* tetragonal La2Au3InGe4 (space group P-4m2): r²SCAN reflectance (450 nm) 56 %, reflectance (550 nm) 56 %, reflectance (633 nm) 56 %, reflectance (650 nm) 56 %
* orthorhombic Sr5LaMg6 (space group Immm): r²SCAN reflectance (450 nm) 54 %, reflectance (550 nm) 55 %, reflectance (633 nm) 58 %, reflectance (650 nm) 56 %
* rhombohedral Ca3La5Se8 (space group R-3m): r2SCAN+rVV10 reflectance (450 nm) 9 %, reflectance (550 nm) 16 %, reflectance (633 nm) 16 %, reflectance (650 nm) 16 %
* tetragonal Sc2WRh5B2 (space group P4/mbm): r²SCAN reflectance (450 nm) 49 %, reflectance (550 nm) 45 %, reflectance (633 nm) 47 %, reflectance (650 nm) 48 %
* tetragonal Sr4Mg3In (space group P4/mmm): r²SCAN reflectance (450 nm) 58 %, reflectance (550 nm) 64 %, reflectance (633 nm) 56 %, reflectance (650 nm) 55 %
* tetragonal Na2RhP2 (space group P4/mbm): r²SCAN reflectance (450 nm) 29 %, reflectance (550 nm) 30 %, reflectance (633 nm) 27 %, reflectance (650 nm) 24 %
* La4Ni2Ag (space group Cmcm): r²SCAN reflectance (450 nm) 49 %, reflectance (550 nm) 51 %, reflectance (633 nm) 58 %, reflectance (650 nm) 58 %
* Y3Ga4Al2 (space group C2/m): r²SCAN reflectance (450 nm) 45 %, reflectance (550 nm) 47 %, reflectance (633 nm) 45 %, reflectance (650 nm) 47 %
* cubic NbFe4Co (space group F-43m): r²SCAN reflectance (450 nm) 51 %, reflectance (550 nm) 61 %, reflectance (633 nm) 62 %, reflectance (650 nm) 62 %
* orthorhombic Sc11Ir4Al9 (space group Cmmm): r²SCAN reflectance (450 nm) 51 %, reflectance (550 nm) 51 %, reflectance (633 nm) 54 %, reflectance (650 nm) 55 %
* monoclinic Ca2GaAl2 (space group C2/m): r²SCAN reflectance (450 nm) 59 %, reflectance (550 nm) 57 %, reflectance (633 nm) 54 %, reflectance (650 nm) 54 %
* Ba6Ag5Ga (space group Immm): r²SCAN reflectance (450 nm) 50 %, reflectance (550 nm) 36 %, reflectance (633 nm) 29 %, reflectance (650 nm) 31 %
* tetragonal LaCoRhAs2 (space group P4/nmm): r²SCAN reflectance (450 nm) 40 %, reflectance (550 nm) 40 %, reflectance (633 nm) 42 %, reflectance (650 nm) 43 %
* hexagonal Hf6NbSn2 (space group P-62m): r²SCAN reflectance (450 nm) 53 %, reflectance (550 nm) 54 %, reflectance (633 nm) 56 %, reflectance (650 nm) 57 %
* hexagonal Mg3Au3Al2 (space group P63/mcm): r²SCAN reflectance (450 nm) 71 %, reflectance (550 nm) 74 %, reflectance (633 nm) 74 %, reflectance (650 nm) 75 %
* tetragonal ScAu5Zn4 (space group P4/mmm): r²SCAN reflectance (450 nm) 58 %, reflectance (550 nm) 62 %, reflectance (633 nm) 69 %, reflectance (650 nm) 71 %
* orthorhombic Mg3ZnIn3 (space group Cmmm): r²SCAN reflectance (450 nm) 76 %, reflectance (550 nm) 76 %, reflectance (633 nm) 80 %, reflectance (650 nm) 82 %
* tetragonal TiNb2V (space group P4/mmm): r²SCAN reflectance (450 nm) 57 %, reflectance (550 nm) 52 %, reflectance (633 nm) 52 %, reflectance (650 nm) 53 %
* LaNi3Si2 (space group P63/mmc): r²SCAN reflectance (450 nm) 48 %, reflectance (550 nm) 47 %, reflectance (633 nm) 49 %, reflectance (650 nm) 50 %
* tetragonal RuPt8 (space group I4/mmm): r²SCAN reflectance (450 nm) 70 %, reflectance (550 nm) 75 %, reflectance (633 nm) 76 %, reflectance (650 nm) 77 %
* orthorhombic Fe2CoSn3 (space group Cmmm): r²SCAN reflectance (450 nm) 49 %, reflectance (550 nm) 52 %, reflectance (633 nm) 56 %, reflectance (650 nm) 58 %
* orthorhombic YCoAl2 (space group Cmcm): r²SCAN reflectance (450 nm) 54 %, reflectance (550 nm) 51 %, reflectance (633 nm) 51 %, reflectance (650 nm) 52 %
* Sc3Zn2Ga4 (space group C2/m): r²SCAN reflectance (450 nm) 47 %, reflectance (550 nm) 49 %, reflectance (633 nm) 50 %, reflectance (650 nm) 51 %
* hexagonal LaCu6Ga4 (space group P-6m2): r²SCAN reflectance (450 nm) 49 %, reflectance (550 nm) 62 %, reflectance (633 nm) 68 %, reflectance (650 nm) 69 %